Computed values

sodium lithium niobium sulfide (Na2LiNbS4) (P-42m) | DFT-r2SCAN | mean electron effective mass: 1.90 m_e
ordered In0.5Ga0.5Te (I4/mcm), -1.5% uniaxial strain along [100] | MACE-MPA-0 (machine-learned potential) | volume: 31.2 Å³/atom
Cs2CaCl2I2 (I4/mmm) | DFT-PBEsol | formation energy: -2.07 eV/atom
ordered Ba0.5Sr0.5O2 (Cmmm), +1% biaxial strain in the (100) plane | PBEsol+D3 | energy relative to the unstrained cell: 1.747 meV/atom | mean in-plane stress, positive in tension: 1.802 GPa
gallium aluminum nitride (GaAl2N3) (P-3m1), +3.6% shear strain between [0001] and [1-100] | DFT (LDA) | energy relative to the unstrained cell: 6.499 meV/atom | shear stress: 6.800 GPa
sodium silver telluride (NaAgTe) (F-43m) | PET-MAD-S 1.6 (machine-learned potential) | longitudinal speed of sound in a polycrystal: 3.048 km/s | transverse speed of sound in a polycrystal: 1.490 km/s | elastic Debye temperature: 165.8 K
Y3CoAl3Si2 (P-62m) | WC | volume: 18.4 Å³/atom
RbCa3ZnPAs2 (Pmm2) | mBEEF | formation energy: -0.84 eV/atom
KGaTe2 (I4/mcm) | SCAN+rVV10 | volume: 31.5 Å³/atom
hcp Fe (P6_3/mmc), +2.25% shear strain between [0001] and [1-100] | DFT-HSE06 | lowest optical phonon at the zone centre (negative if imaginary): 252.7 cm⁻¹
rubidium cadmium oxide (Rb2CdO2) (Ibam), on the lattice of Rb2ZnO2 | AM05 | calculated band gap: 1.78 eV
intermetallic Zr4NiCu (I422) | r²SCAN+rVV10 | density of states within about 0.2 eV of the Fermi level: 0.995 states/eV per atom
tungsten zinc silicide (W2ZnSi3) (P4mm) | PET-OMat-S (machine-learned potential) | bulk modulus: 180 GPa
tungsten boride (WB2) (R-3m) | PET-OMAD-S (machine-learned potential) (remark: without LO-TO splitting) | highest zone-center phonon frequency: 730 cm-1
intermetallic YCuAu4 (R3m) | PET-MAD-S 1.6 (machine-learned potential) | formation energy: -0.48 eV/atom
ordered Sn0.25Ge0.75 (I-42d) | PET-OMAD-S (machine-learned potential) | lowest optical phonon at the zone centre (negative if imaginary): 51.98 cm⁻¹